First-principles data

r2SCAN+rVV10, averaged at 300 K predicts that Rb<sub>2</sub>AgBr<sub>3</sub> in #62 has a mean hole mass of 8.32 mₑ. r2SCAN+U+rVV10, averaged at 300 K gives HgMnCl<sub>4</sub> in #166 a mean hole mass of 3.13 mₑ.